DFT results

According to HSE06 (partly with r2SCAN force constants) + T-matrix and Boltzmann transport, In on Si's site in 4H-SiC in P63mc (4H polytype, hexagonal (h) Si site, charge -1, no free-carrier scattering, 1e20 defects/cm³, averaged over directions) (remark: the same calculation in r2SCAN missed its lab check on dopants that give free carriers; from a small supercell, whose images affect the defect strongly) has a lattice thermal conductivity at 300 K (with only the defect's mass change) of 181 W/(m K).
According to r2SCAN + T-matrix and Boltzmann transport, the P interstitial in zinc-blende Ge0.5Si0.5 (modeled as ordered, charge state q = +1, no phonon scattering by electrons or holes) (remark: this method missed its lab check on dopants that give free carriers; the real, disordered material conducts heat much less well; rough, as an atom is too loosely held to be harmonic) has a lattice thermal conductivity at 300 K (1e17 defects/cm³) of 127 W/(m K), a lattice thermal conductivity at 300 K (1e18 defects/cm³) of 124 W/(m K), a lattice thermal conductivity at 300 K (1e19 defects/cm³) of 102 W/(m K), a lattice thermal conductivity at 300 K (1e20 defects/cm³) of 52.1 W/(m K) and a lattice thermal conductivity at 300 K (1e21 defects/cm³) of 22.6 W/(m K).